clean α-Al$_2$O$_3$(0001) slab, surface Al atom (bonded to 3 O, and to F of the adsorbate; 0.3 Å above the adsorbate-free surface's top heavy atom) beside reacted WF6 (split into F4W (on Al and O) and 2 × F (on Al)), surface coverage 0.73 nm⁻² | r2SCAN on r2SCAN+rVV10 geometries (remark: other products may be lower) | ground-state QTAIM charge of Al 2.48 e | q$_{Bader}$(Al) with the core hole (hole charge included) 2.99 e
cubic RuAl [Pm-3m], Ru-site Al at the (110) generalized stacking fault, at the energy maximum along the [001] slip path, | DFT-r2SCAN (remark: this method probably overstates the magnetism) | QTAIM charge of Al in the site adjacent to the fault plane 0.95 e | d$_{min}$(Al–X) at the site nearest the fault plane, X = any neighboring atom 2.641 Å | Bader charge of Al far from the fault 0.84 e | nearest-neighbor distance of Al far from the fault 2.715 Å
AlN(0001) with NH$_3$ adsorbed on a quarter of the first-layer Al atoms and NH$_2$ on all the others, Al atom (bonded to 3 C, and to N of the surface) of intact adsorbed AlMe3, surface coverage 1.00 nm⁻² | r2SCAN on r2SCAN+rVV10 geometries (remark: the slab has an unscreened polarization field) | ground-state QTAIM charge of Al 2.30 e | q$_{Bader}$(Al) with the core hole (hole charge included) 2.34 e | core-hole-induced increase in the adsorbate's Bader electron count (overestimates CT) 0.21
bare NiAl(110), surface Al atom (bonded to 6 Ni and 4 Al, and to O of the adsorbate; level with the adsorbate-free surface's top heavy atom; one of 2 alike) beside intact adsorbed acetone, coverage 1.08 per nm² | r2SCAN on r2SCAN+rVV10 geometries | ground-state QTAIM charge of Al 1.78 e | q$_{Bader}$(Al) with the core hole (hole charge included) 0.46 e